DFT results

BaLa₂Te₃ (space group P-3m1, trigonal) was studied in r²SCAN, where its phonon energy ħω below which 50% of the resistivity ρ(77 K) arises equals 8.8 meV.
Co3Al9Si (space group P63/mmc) was studied in r²SCAN, where its phonon energy ħω below which 50% of the resistivity ρ(77 K) arises equals 22 meV.
Within PBEsol + spin-orbit coupling, Y₃IrPt₂Sn₃ (space group P-62m, hexagonal) is found to have a phonon energy ħω below which 50% of the resistivity ρ(77 K) arises of 12 meV.
Ta₃Ni₂Si (space group Fd-3m, cubic) was studied in r²SCAN, where its phonon energy ħω below which 50% of the resistivity ρ(77 K) arises equals 12 meV.
ZrTiSbP (space group P6₃mc, hexagonal) was studied in PBEsol + spin-orbit coupling, where its phonon energy ħω below which 50% of the resistivity ρ(77 K) arises equals 19 meV.
Within PBEsol + spin-orbit coupling, Ta₂Co (space group I4/mcm, tetragonal) is found to have a phonon energy ħω below which 50% of the resistivity ρ(77 K) arises of 13 meV.
Within r²SCAN, 3R-CaGe₂ (space group R-3m, rhombohedral) is found to have a phonon energy ħω below which 50% of the resistivity ρ(77 K) arises of 13 meV.
Within r²SCAN, TiNbP (space group Pnma) is found to have a phonon energy ħω below which 50% of the resistivity ρ(77 K) arises of 20 meV.